Compound, Space group, Case, Method, Result
Ti₃Ni₈Zn₅, Pm-3m, "(1 1 1) face, NSP calculation", DFT (PBEsol), γ_surf 2.1 J m⁻²
YNiNbO5, P21/c, -, r2SCAN+U, calculated Eg^dir 2.69 eV
TcOsB₄, P-6m2, -, r2SCAN meta-GGA, V/N 9 Å3/atom
GeV₂Se₅, Pm, -, r2SCAN+rVV10, V/N 22 Å3/atom